First-principles data

According to r²SCAN, MnCoKTe2 (Cc) has a shear modulus of 12 GPa and a Young's modulus of 32 GPa.
At the QSGW with the vertex level, Ca3Al2P4 (C2/c) shows a band gap by QSGW with the vertex of 2.39 eV and a least direct gap by QSGW with the vertex of 2.39 eV.
At the r²SCAN+rVV10 level, Hg32Be6GeTcSe40 (P-4) shows a largest atomic moment of 3.10 μB, a magnetisation of 0.00 T and a lead of parallel spins over the best other order of -2 meV per magnetic atom.
According to r²SCAN, Ta4AgS8 (P3m1) (remark: the magnetic order is undecided) has a largest atomic moment of 0.23 μB, a magnetisation of 0.00 T, a size of the spin polarisation at Fermi level of 0.00 % and a lead of parallel spins over the best other order of -3 meV per magnetic atom.
At the HSE06 level, CaHg3Cd3O7HCl (Cm) shows a calculated least direct gap of 1.76 eV.
According to r²SCAN+rVV10, La3CBi (Pm-3m) has a calculated band gap of 0.0 eV.
According to r²SCAN, Y4Si2O7N2 (P2_1/c) has a formation energy of -3.2 eV/atom.
According to RPBE, a (01-12) slab of AlGa2Ni3 (P-3m1) (remark: on (01−12), next to Ni) has a barrier to splitting gaseous H2 in RPBE of 0.52 eV, a transition-state energy for splitting H2 in RPBE of 0.52 eV and an energy of H2's fragments side by side in RPBE of -0.06 eV.